Simulation summary

r2SCAN+rVV10 run on α-cristobalite SiO2(101) with 4.9 F per nm², N atom (bonded to 2 C, and to Si of the surface) of intact adsorbed pyridine, coverage 0.61 per nm² finished: bonded N–C distance = 1.34 angstrom, adsorbate–surface N–Si bond length = 2.11 angstrom, height z (z = 0 at the top heavy atom of the adsorbate-free surface) = 0.5 angstrom
r²SCAN run on monoclinic HfO2 (P21/c), Hg(Hf) center, N↑ − N↓ equivalent to 0 μB at q = 0 and 1 μB at q = -1 (remark: this method missed its lab check) finished: transition level ε(0/-1) measured from the VBM = 0.20 eV, transition level ε(0/-1) measured down from the CBM = 4.39 eV
r2SCAN-D4//ωB97X-D3(BJ) run on gaseous YH(vinyl)2, name: hydridodivinylyttrium (remark: not checked against measurements) finished: vertical ionisation energy (VIE) = 8.27 eV, adiabatic ionisation potential (AIP) for forming the rearranged cation = 5.27 eV, vertical first electron affinity = 0.41 eV, adiabatic electron affinity EA_ad = 0.60 eV, VDE (anion) = 0.75 eV
optB88-vdW//rev-vdW-DF2 run on CHCHC adsorbate on the mixed molybdenum/nitrogen termination of beta-Mo2N(001) (remark: the same calculation in rev-vdW-DF2 missed its lab check) finished: ΔE_form (ref. CH4(g) and H2(g)) = 3.37 eV
GGA-PBEsol run on polar orthorhombic (Pca21) Hf0.5Zr0.5O2 with La on 6.25% of the cation sites and compensating vacancies on 1.56% of the O sites, (001) film at +2% biaxial strain, one quasi-random Hf15Zr15La2O63 cell (remark: not checked against measurements) finished: average clamped static dielectric constant = 27.9, κ along the surface normal of the film (static, fixed strain) = 28.6, direction-averaged optical permittivity = 5.27, ε_aa(0) at fixed strain, a being the long axis = 23.7, ε_22(0), electronic plus ionic, at fixed strain = 31.3, ε_33^S (static, polar axis c) = 28.6
r2SCAN ΔSCF run on amorphous In-Ga-Zn-O (In:Ga:Zn = 1:3:2), Zn atom (neighbours O at 1.86, 1.93 and 1.95 Å; nearest metal Ga at 2.91 Å; 3.51 Å from the defect) at interstitial H (charge +1; as a hydroxyl; nearest metals Ga at 2.4 Å, Ga at 2.5 Å, Ga at 2.5 Å, Ga at 2.7 Å and In at 3.2 Å) (remark: not checked against measurements; a learned potential made the glass; without the cell's charged background, about 0.2 eV higher per unit of positive charge) finished: Zn 2p core-level binding energy shift relative to the Zn average in the defect-free film = 0.82 eV
RPBE ΔSCF on r2SCAN+rVV10 geometries run on bare Ru(0001), surface Ru atom (bonded to H and 9 Ru; level with the adsorbate-free surface's top heavy atom) beside intact adsorbed NEt3, coverage 0.99 per nm² (remark: its lab check passed, but had no case like this) finished: binding energy of the Ru 3d5/2 photoemission line (zero at the Fermi level, calibrated using one measured line) = 279.66 eV, ruthenium 3d5/2 core-electron binding energy shift (ΔCEBE) from the same level in the substrate = -0.34 eV
r²SCAN run on Pbcn-phase HfO2 with Al substituting 6.25% of the cations, compensated by O vacancies at 1.56% of O sites, in-plane lattice fixed to the polar phase's (001) plane at 0% biaxial strain, most stable orientation of this phase, one Hf30Al2O63 special quasirandom structure (remark: not checked against measurements) finished: min(a_pc, b_pc, c_pc) = 5.010 angstrom, intermediate pseudocubic lattice parameter = 5.244 angstrom, longest pseudocubic axis = 5.587 angstrom
B3LYP-D4/C-PCM run on first transition state in the aqueous cleavage of the Si-H bond of Si(SiH3)3-H (a cluster model of silicon) by NH3, 3 further explicit waters, etchant at 1 mol/L, direct path with no adduct; at this point: Si-N forms and Si-H breaks finished: internuclear distance of the scissile Si–H bond to the leaving group = 2.708 angstrom, imaginary frequency magnitude = 149 1/cm, Si-N distance (forming bond) = 1.859 angstrom, angle between the incoming and leaving groups at the reaction center = 66 deg
LAK on r2SCAN geometries run on amorphous In-Ga oxide (In:Ga = 3:1), O atom (bonded to 4 In; 3.20 Å from the defect) at an O vacancy (charge 0; the missing O was bonded to 3 In and 1 Ga; nearest metals In at 1.9 Å, In at 2.2 Å, In at 2.5 Å, Ga at 3.1 Å and Ga at 3.5 Å) (remark: such values missed their lab check; a learned potential made the glass; it may ionize in a larger cell; includes a lasting rearrangement of the glass) finished: ¹⁷O quadrupolar coupling constant C_Q = -2.68 MHz
detailed balance with unit sticking on optB88-vdW//rev-vdW-DF2 run on CH3(ads) on CoSi2(111) with Si termination (remark: the same calculation in rev-vdW-DF2 missed its lab check on binding energies) finished: log10 of the desorption rate constant in s⁻¹ at 200 °C = -7.0, log10 of the desorption rate constant in s⁻¹ at 300 °C = -3.0, log10 of the desorption rate constant in s⁻¹ at 400 °C = -0.2
r2SCAN-D4//ωB97X-D3(BJ) run on gas-phase dissociative electron attachment e⁻ + Hf(NMe2)2(OH) → Hf(NMe2)(OH)⁻ + NMe2 (remark: not checked against measurements) finished: reaction threshold energy from thermochemistry at 0 K = 3.56 eV
CCSD(T)//ωB97X-D3(BJ) run on ionizing electron–GaCl2(NH2) collision in the gas phase that yields the GaCl2 cation, a neutral NH2 fragment and 2 free electrons (remark: not checked against measurements) finished: reaction threshold energy from thermochemistry at 0 K = 11.90 eV
DD-PBE0 run on an O vacancy in amorphous Ga-Zn oxide (Ga:Zn = 1:2), 156-atom sample no. 1 (remark: a learned potential made the glass; not checked against measurements) finished: effective long-range hopping barrier with the deepest site as energy zero, charge +2 = 1.58 eV
r2SCAN+rVV10 run on MoOCl4 on unpassivated, bare Mo(110), coverage 0.89 per nm², reacted: split into MoOCl (on Mo) and 3 × Cl (on Mo), 3 Mo-Cl bonds opened (remark: this method missed its lab check) finished: adsorption energy with surface reaction, referenced to the gas-phase molecule (exothermic negative) = -8.74 eV
r²SCAN run on 4H-SiC (P63mc), Vac(C)-N(C) pair, 4H stacking, Q = -1 e, at C positions with 4-fold (1.89 Å) and 4-fold (1.88–1.90 Å) Si coordination (remark: such values missed their lab check; the frozen core may make Si's shifts 10 to 20% too large) finished: ΔE_B(Si 2p) w.r.t. perfect bulk (initial-state approx., 1 atom, 1.2 Å from defect center) = -0.81 eV, ΔE_B(Si 2p) w.r.t. perfect bulk (initial-state approx., 1 atom, 2.0 Å from defect center) = -0.02 eV, Si 2p binding-energy shift from the defect-free crystal in the initial-state approximation (average of 2 atoms 2.4 Å from the defect center) = -0.85 eV, Si 2p binding-energy shift from the defect-free crystal in the initial-state approximation (average of 2 atoms 2.9 Å from the defect center) = 0.05 eV, ΔE_B(Si 2p) w.r.t. perfect bulk (initial-state approx., 1 atom, 3.4 Å from defect center) = -0.86 eV